First-principles data

Al on Ta's site in Ta2C (P-3m1) was studied in RPBE on r²SCAN geometries (remark: not checked against measurements), where its solution energy of Al relative to bulk Al and bulk Ta equals 1.74 eV. Within r²SCAN + Boltzmann transport with a constant mean free path, LaPtGa (Pnma) (r2SCAN structure, axes b < a < c) (remark: not checked against measurements) is found to have a transverse Lorentz-force magnetoresistance Δρ/ρ (mean over three axes, B × MFP = 100 T nm) of 3.2 %, a transverse Lorentz-force magnetoresistance Δρ/ρ (mean over three axes, B × MFP = 1000 T nm) of 73 %, a longitudinal orbital magnetoresistance Δρ/ρ at Bℓ = 100 T nm, averaged over three axes of 1.9 % and a longitudinal orbital magnetoresistance Δρ/ρ at Bℓ = 1000 T nm, averaged over three axes of 31 %. the monoanion [Ru(C2O4)2(H2O)2]⁻ in water solution (octahedral, doublet, ligand bound by 4 carboxyl O; ligand, in any protonation state: oxalate) was studied in B3LYP-D4/C-PCM with no outer waters, where its harmonic wavenumber of the highest-frequency mode equals 3790 cm-1. An ordered monolayer of the thiol C11H24OS (R-SH → RS* + ½ H2, R = 11-hydroxyundecyl) on clean copper (100) surface (5.26 molecules/nm², 2 per cell) was studied in optB88-vdW on rev-vdW-DF2 geometries (remark: not checked against measurements; without the metal adatoms that real thiolates bind), where its monolayer formation energy per molecule from the uncoated substrate and the vapor (negative values favorable) equals -2.73 eV. Within r²SCAN ΔSCF on r²SCAN+rVV10 geometries, an O atom (in CHO2; bonded to C, and to Al of the surface) of reacted HCOOH (split into CHO2 (on Al) and H (on O)) on clean α-Al2O3(0001) (coverage = 0.73/nm2) (remark: other products may be lower) is found to have an O 1s core-electron binding energy (CEBE) from the adsorbate-free substrate's vacuum level on a scale anchored to one measured line of 537.29 eV, an O 1s BE shift from the substrate signal of 1.95 eV, an O 1s initial-state shift vs. the substrate line of 1.02 eV and an O 1s core-level shift from the substrate line (final-state part only) of 0.93 eV. Within transition-state theory on rev-vdW-DF2//r²SCAN+rVV10, the reaction Ru(tmm)(CO)3 → Ru(tmm)(CO)2* + CO* (Ru(tmm)(CO)3 = tricarbonyl(trimethylenemethane)ruthenium) at a full inhibitor layer of trimethoxy(propyl)silane (bound by Si(nPr)(OMe)3 → SiC6H15O3* + ½ H2; 1.8 per nm²) on pristine Pt(111) (cell footprint 1.67 nm², gas pressure set to 10 Pa) (remark: not checked against measurements; from a constrained structure, not a true saddle; the inhibitors move aside, over an unknown barrier; the product can fall back, so it assumes a further step that takes 1 s; the top may be a constrained point on the way into the layer; with estimated vibrations) is found to have a log10 of the net rate per site in s⁻¹ at 150 °C, ignoring competing reactions of -9.4, a log10 of the net rate per site in s⁻¹ at 250 °C, ignoring competing reactions of -10.2 and a log10 of the net rate per site in s⁻¹ at 350 °C, ignoring competing reactions of -10.7. gaseous TaCl2(NMe2) (name: dichloro(dimethylamido)tantalum) was studied in ωB97X-D3(BJ) (remark: a ground state's spin is unsure), where its centre-to-ligand Ta–Cl distance equals 2.281 Å, its d(Ta–N) equals 1.921 Å, its angle between two Ta–Cl bonds equals 125 degrees and its Cl–Ta–N angle equals 117 degrees. Within RPBE on rescaled r²SCAN geometries, the bound O–vacancy pair, with the vacancy on the Si site, in Mo3Si (Pm-3n) (O next to 4 Mo, one Mo atom moved from its own site to a site of Si, including the vacancy's formation, O taken from H2O with release of H2, removed Si referred to the pure element) (remark: not checked against measurements) is found to have a dissolution energy neglecting zero-point vibrations of 4.65 eV and a dissolution energy with r2SCAN zero-point correction of 4.45 eV. S at the coincidence interface of Ir(111) with Ta-terminated WC-type TaN(0001) (substituting for Ir 0.7 Å from the interface plane, one solute atom per 1.02 nm², matched at 16:13 surface cells, rotated by 13.9°, TaN strained by 2.7% and 2.7%) was studied in r²SCAN (remark: not checked against measurements; an idealized interface, with no sites tried inside the TaN; the solute relaxes over 1 Å off that site), where its segregation energy relative to a substitutional site in bulk Ir (negative = favorable segregation) equals -1.10 eV. O_i in a-Ga-Zn-O (Ga:Zn = 2:1) (peroxo species when q = 0, r(O–Ga) = 2.06, 2.22 Å and, for the partner atom, r(O′–Ga) = 1.95, 2.08 Å) was studied in DD-PBE0 (remark: a learned potential made the glass; not checked against measurements, and a related check on crystals missed; a single hole may be bound too weakly; one site in one model), where its (0/1-) level's depth below the conduction band minimum equals 1.81 eV, its (1-/2-) level's depth below the conduction band minimum equals 2.17 eV, its (0/1-) level relative to the valence band maximum equals 2.43 eV and its (1-/2-) level relative to the valence band maximum equals 2.06 eV. N trapped at a vacancy in Ni (Fm-3m) (ferromagnetic, N next to 5 Ni) was studied in RPBE (remark: rough, from a coarse k-mesh), where its Ω_rel equals 3.0 Å³. Within optB88-vdW//rev-vdW-DF2, Ti(CH3NCH2)(N(CH3)2)2Cp adsorbed on Si-terminated C49-TiSi2(021) (axes a < c < b) (remark: the same calculation in rev-vdW-DF2 missed its lab check) is found to have a formation energy ΔEf with respect to solid titanium and gaseous CH4, NH3 and H2 of 7.84 eV.